CH₃C(CH₂)NH₂ on δ-Ni₂Si(100), Ni-terminated, in the b < a < c axis setting by rev-vdW-DF2 -> shortest C-Ni distance (adsorbate C, surface Ni) 2.03 Å, shortest N-Ni distance (adsorbate N, surface Ni) 2.04 Å, r_max(C–C), adsorbate-internal bonds 1.50 Å, carbon–nitrogen bond length in the adsorbate 1.46 Å
CH2CHOH adsorbed on Ni(111) by rev-vdW-DF2 -> shortest C-Ni distance (adsorbate C, surface Ni) 2.00 Å, longest C-H bond length in the adsorbate 1.13 Å, d_C–C of the adsorbed species 1.45 Å, carbon–oxygen bond length in the adsorbate 1.36 Å, oxygen–hydrogen bond length in the adsorbate 0.99 Å
CH₃NCH₂ on Al/Ni-terminated NiAl(110) by rev-vdW-DF2 -> shortest C-Ni distance (adsorbate C, surface Ni) 1.98 Å, shortest N-Al distance (adsorbate N, surface Al) 2.01 Å, carbon–hydrogen bond length in the adsorbate 1.10 Å, carbon–nitrogen bond length in the adsorbate 1.48 Å